Calculated properties

Crystal, Space group, Functional, Remark, ΔHf [eV atom⁻¹], experimental value
orthorhombic CsAsS3, No. 71, r2SCAN meta-GGA, -, -0.64, -
tetragonal CaMgAuSi2, No. 119, r2SCAN meta-GGA, -, -0.52, -
orthorhombic Mn3FeZn2Al2, No. 69, DFT (PBEsol), -, -0.09, -
Cd4SnSe5, R-3m, DFT (PBEsol), -, -0.48, -
chalcopyrite LiInS2, No. 122, PET-OMat-S (machine-learned potential), -, -0.96, -
CaPO3, R-3, r2SCAN meta-GGA, -, -2.22, -
CoPd2RuGe8, C2, r2SCAN meta-GGA, -, -0.12, -
cubic CsLiLaRuO6, No. 216, MACE-MPA-0 (machine-learned potential), -, -1.75, -
tetragonal Sr2B2SiO7, No. 113, SCAN, doubtful: it includes the strain energy of another functional's geometry, -3.09, -
Rb2Ag2HfSe4, C222, DFT-LDA, -, -0.96, -
CsCl-type YSb, No. 221, RPA@r²SCAN, -, -0.94, "YSb (NaCl type, Fm-3m): formation enthalpy -50 kcal/mol, or -1.08 eV/atom"
cubic GdAu2Pb, No. 225, PET-OMat-S (machine-learned potential), -, -0.62, -
cubic NaBaZrNbO6, No. 216, MACE-MPA-0 (machine-learned potential), -, -2.96, -
orthorhombic Zr2TiGe6, No. 21, r²SCAN+SOC, -, -0.46, -
monoclinic PbH3BCl5NSi, No. 11, DFT-LDA, -, -0.79, -
tetragonal CoRu2Au, No. 123, PET-OMat-S (machine-learned potential), -, 0.34, -